DFT results

At the SevenNet-0 (machine-learned potential) level, Co1 Ir1 Si2 Ta2 (#115) shows a lowest ω<sub>opt</sub>(Γ) (< 0 if imaginary) of 35.19 cm⁻¹. At the EAM (force field) level, Ag1 Al2 Cu2 Ni3 (#47) shows a lowest ω<sub>opt</sub>(Γ) (< 0 if imaginary) of 84.74 cm⁻¹. According to DFT (PBEsol), Al5 Au4 (#2) has a lowest ω<sub>opt</sub>(Γ) (< 0 if imaginary) of 53.34 cm⁻¹. According to DFT (PBEsol), Cr3 Mo5 (#229) has a lowest ω<sub>opt</sub>(Γ) (< 0 if imaginary) of 135.6 cm⁻¹. According to DFT (PBEsol), Ag1 Al1 Mg1 Se3 (#8) has a lowest ω<sub>opt</sub>(Γ) (< 0 if imaginary) of 34.63 cm⁻¹. At the PET-OMat-S (machine-learned potential) level, Co2 Mn1 Pd9 (#123) shows a lowest ω<sub>opt</sub>(Γ) (< 0 if imaginary) of 73.30 cm⁻¹. According to DFT (PBEsol), Cu3 V1 (#59) has a lowest ω<sub>opt</sub>(Γ) (< 0 if imaginary) of 103.3 cm⁻¹. According to r²SCAN+D3(BJ), C22H18N2O2S4 (P21/c) (at 2 GPa) has a lowest ω<sub>opt</sub>(Γ) (< 0 if imaginary) of 27.44 cm⁻¹. According to PET-OMat-S+D3(BJ) (machine-learned potential), BaFeSeO6 (P312) has a lowest ω<sub>opt</sub>(Γ) (< 0 if imaginary) of 94.28 cm⁻¹. According to DFT (PBEsol), Hf4MoIr3 (I4/mmm) has a lowest ω<sub>opt</sub>(Γ) (< 0 if imaginary) of 85.24 cm⁻¹. According to DFT (PBEsol), Fe5 Ni1 Pt4 (#47) has a lowest ω<sub>opt</sub>(Γ) (< 0 if imaginary) of 43.36 cm⁻¹. According to rVV10, Cr1 Fe5 Pd2 (#139) (remark: doubtful) has a lowest ω<sub>opt</sub>(Γ) (< 0 if imaginary) of 113.1 cm⁻¹. According to SevenNet-l3i5 (machine-learned potential), InAu2Sb (P4/mmm) has a lowest ω<sub>opt</sub>(Γ) (< 0 if imaginary) of 14.29 cm⁻¹. According to r²SCAN+D3(BJ), SbCl<sub>5</sub> (antimony(V) chloride) (#14) (at p = 4 GPa) has a lowest ω<sub>opt</sub>(Γ) (< 0 if imaginary) of 40.78 cm⁻¹. At the PBE0+SOC level, Au1 F5 Pb1 (#2) shows a lowest ω<sub>opt</sub>(Γ) (< 0 if imaginary) of -61.68 cm⁻¹. At the DFT (PBEsol) level, HfZrO4 (I41/a) (+0.5% biaxial strain in the (001) plane) shows a lowest ω<sub>opt</sub>(Γ) (< 0 if imaginary) of 82.99 cm⁻¹, a one-third of the trace of the high-frequency dielectric tensor of 5.371, a n<sub>avg</sub> (long-wavelength limit, mean over directions) of 2.318 and an optical birefringence (extraordinary minus ordinary) of -0.128. At the SevenNet-0 (machine-learned potential) level, CoRhAl6 (R3m) shows a lowest ω<sub>opt</sub>(Γ) (< 0 if imaginary) of 45.45 cm⁻¹. According to PET-OMAD-S (machine-learned potential), Au1 Ga1 Se2 (#166) has a lowest ω<sub>opt</sub>(Γ) (< 0 if imaginary) of 55.13 cm⁻¹. According to PET-OMAD-S (machine-learned potential), H1 La1 S1 (#187) has a lowest ω<sub>opt</sub>(Γ) (< 0 if imaginary) of 164.5 cm⁻¹. According to DFT (PBEsol), V3Pd2Pt (P4/mmm) has a lowest ω<sub>opt</sub>(Γ) (< 0 if imaginary) of 80.96 cm⁻¹. At the DFT (PBEsol) level, Ni3Al3Si (R-3m) shows a lowest ω<sub>opt</sub>(Γ) (< 0 if imaginary) of 78.64 cm⁻¹. According to DFT (PBEsol), K1 N5 O2 P1 (#14) has a lowest ω<sub>opt</sub>(Γ) (< 0 if imaginary) of 23.71 cm⁻¹. According to SevenNet-0 (machine-learned potential), Pb2Ca2Sb2Se (I4/mmm) (remark: doubtful: it relaxed to a cell whose proportions differ from the given one's by over 8%) has a lowest ω<sub>opt</sub>(Γ) (< 0 if imaginary) of -48.18 cm⁻¹. At the hybrid DFT (HSE06) level, Ca1 Sr4 Zn1 (#123) shows a lowest ω<sub>opt</sub>(Γ) (< 0 if imaginary) of 38.31 cm⁻¹. At the hybrid DFT (HSE06) level, Au1 Ca2 Pt1 (#38) shows a lowest ω<sub>opt</sub>(Γ) (< 0 if imaginary) of 65.55 cm⁻¹. At the r²SCAN+D3(BJ) level, C<sub>2</sub>H<sub>7</sub>ClN<sub>4</sub>O<sub>5</sub> (#14) shows a lowest ω<sub>opt</sub>(Γ) (< 0 if imaginary) of 53.41 cm⁻¹. According to MACE-MPA-0+D3(BJ) (machine-learned potential), ZrPd2O6 (P-31m) has a lowest ω<sub>opt</sub>(Γ) (< 0 if imaginary) of 154.5 cm⁻¹. According to PET-OMat-S (machine-learned potential), Co1 Ge2 Ru1 Ti2 (#26) has a lowest ω<sub>opt</sub>(Γ) (< 0 if imaginary) of 69.13 cm⁻¹. According to DFT (PBEsol), a sheet of AlSe (+2% biaxial strain in its plane) has a lowest ω<sub>opt</sub>(Γ) (< 0 if imaginary) of 58.22 cm⁻¹. According to hybrid DFT (HSE06), Fe1 Si2 Zr2 (#12) has a lowest ω<sub>opt</sub>(Γ) (< 0 if imaginary) of 126.8 cm⁻¹. At the PET-MAD-S 1.6+D3(BJ) (machine-learned potential) level, Cu1 F6 Rb2 Rh1 (#225) shows a lowest ω<sub>opt</sub>(Γ) (< 0 if imaginary) of 98.60 cm⁻¹. At the PET-OMat-S (machine-learned potential) level, Al5 Re2 Ta1 Ti1 (#8) shows a lowest ω<sub>opt</sub>(Γ) (< 0 if imaginary) of 77.03 cm⁻¹.